Computed values

## Mg5Rh2Zn5 (C2/m)
r2SCAN results
permittivity at 633 nm (ε1): -3.8
permittivity at 633 nm (ε2): 27